Computed values

* Ba2 H3 I1(11-22) surface (#164): r2SCAN+rVV10 surface formation energy 0.53 J/m^2
* Hf2 N4 Zr1 (#63): r2SCAN+rVV10 crystallographic density D_x 10.05 g/cm^3, energy relative to competing phases -9 meV/atom, cohesive energy 7.44 eV atom⁻¹